DFT results

Calculations on Ca₈SnGeP₂ in I4/mmm, no. 139 (under 2 GPa pressure) with DFT (LDA) yield an average DOS within approximately ±0.4 eV of the Fermi level of 0.383 states/eV per atom.
With HSE12s+SOC, we obtain for Ti₄GeSi₇ in P4mm, no. 99 (using the W₄GeSi₇ cell parameters) an average DOS within approximately ±0.4 eV of the Fermi level of 0.654 states/eV per atom.
Calculations on Sc₃SiTeSe in Imm2, no. 44 with DFT-r2SCAN yield an average DOS within approximately ±0.4 eV of the Fermi level of 0.377 states/eV per atom, a maximum zone-centre phonon frequency ω_max of the modelled cell of 352.4 1/cm and a formation energy referenced to the Immm phases of Sc₃SiSe₂ and Sc₃SiTe₂ of 21.87 meV per atom.
Calculations on GaBNSb in Cm with HISS yield an average DOS within approximately ±0.4 eV of the Fermi level of 0.060 states/eV per atom.
With DFT-PBEsol, we obtain for BaYAg₂ in P4/mmm, no. 123 an average DOS within approximately ±0.4 eV of the Fermi level of 0.795 states/eV per atom.
Calculations on PbTe2 in I4/mcm with rMS-RPBEl yield an average DOS within approximately ±0.4 eV of the Fermi level of 0.177 states/eV per atom.
Calculations on Sc₂Nb₂SnGe in Imma, no. 74 with r²SCAN+rVV10 yield an average DOS within approximately ±0.4 eV of the Fermi level of 0.731 states/eV per atom.
With DFT (LDA), we obtain for Mg₂RhAlIn₂ in C2/m, no. 12 an average DOS within approximately ±0.4 eV of the Fermi level of 0.376 states/eV per atom.
With vdW-DF-cx, we obtain for Ti₄Ru₄C₃N in I4mm, no. 107 an average DOS within approximately ±0.4 eV of the Fermi level of 0.547 states/eV per atom.
Calculations on LaZrPb in P4/nmm, no. 129 with rev-vdW-DF2 yield an average DOS within approximately ±0.4 eV of the Fermi level of 1.219 states/eV per atom.
With TM, we obtain for Sn2Si in C2/m an average DOS within approximately ±0.4 eV of the Fermi level of 0.119 states/eV per atom.
Calculations on Sc₂Li in P2₁/m, no. 11 with DFT (LDA) yield an average DOS within approximately ±0.4 eV of the Fermi level of 1.427 states/eV per atom.
Calculations on In₂AsN in P4/mmm, no. 123 with DFT-PBEsol yield an average DOS within approximately ±0.4 eV of the Fermi level of 0.436 states/eV per atom and a maximum zone-centre phonon frequency ω_max of the modelled cell of 260.5 1/cm.
With optB88-vdW, we obtain for TaAu₄ in C2/m, no. 12 an average DOS within approximately ±0.4 eV of the Fermi level of 0.660 states/eV per atom.
Calculations on Nb₃VAu₄ in I4/mmm, no. 139 with DFT (LDA) yield an average DOS within approximately ±0.4 eV of the Fermi level of 1.013 states/eV per atom, a near-E_F spin polarization of 1.18 % and a highest spin moment of any atom of 0.224 Bohr magnetons.
With DFT-PBEsol, we obtain for HfPt₅ in P2/m, no. 10 an average DOS within approximately ±0.4 eV of the Fermi level of 0.734 states/eV per atom and a maximum zone-centre phonon frequency ω_max of the modelled cell of 183.0 1/cm.